First-principles data

Formula, Space group, System, Functional, Result
AgGa2AsS2, No. 119, under 1 GPa, HSE, min. optical phonon freq. at Γ (imag. as negative) 47.07 1/cm
In2Ga3As2Sb3, No. 160, -, GGA-PBEsol, E_form -0.1 eV per atom
CsKCdS2, No. 156, -, RS-DDH, calculated band-gap energy 1.9 eV
W2V2Si3Ge, No. 6, lattice fixed to that of W2Ti2Si3Ge, r2SCAN+SOC, density of states within about 0.2 eV of the Fermi energy 0.669 states/eV per atom
MgB2GeN4, No. 121, -, G0W0+BSE, refractive index at λ = 589 nm from the Bethe–Salpeter equation 2.284
MgScB4, Pmmm, 1 + 1 superlattice, r²SCAN, intrinsic resistivity at 300 K 10 μΩ cm
Al4BNPAs3, No. 8, -, r²SCAN, mean atomic volume 18 A^3/atom
CsTaOI3Br, No. 1, -, r2SCAN+D3(BJ), bulk modulus K 16 GPa